DFT results

crystal  space group  method  shear modulus G [GPa]  Young's modulus of elasticity [GPa]
Pb16PdZr12Ti3O48  P1  r²SCAN  55  136
VNiGa  P6_3/mmc, No. 194  r²SCAN  75  194
RuTa3S8  Imm2, No. 44  r²SCAN  24  59
Mg3CuZn2Sn3  P3m1, No. 156  r²SCAN  40  99
Ca2VO3  C2/m  r2SCAN+U  91  222
Ti15OsS32  Cm  r²SCAN  31  78
UPtGe  Pnma, No. 62  r²SCAN  52  137
Zr2TcRu  Fm-3m  r²SCAN  87  226
Cs2LiGaP2  Ibam, No. 72  r2SCAN+rVV10  18  43
HfSn6Te8  R-3, No. 148  r2SCAN+rVV10  9  22
TiTa2C2  C2/c, No. 15  r²SCAN  105  275
DyAg5Al7  Imm2  r²SCAN  55  140